We ran DFT-r2SCAN on UFeRbS3 (Cmcm, No. 63) and found that its states at Fermi level with spin-orbit coupling is 0.37 per eV per atom.